gaseous Cr(OH), name: hydroxochromium by ωB97M-V//ωB97X-D3(BJ) → weight of Cr-centered 4s orbitals in the relaxed anion's excess-electron orbital 85 %, contribution from outside the free atoms' occupied shells to the extra electron's orbital in the optimised anion 11 %, √⟨r²⟩ of the excess-electron orbital at the anion's equilibrium structure 2.7 Å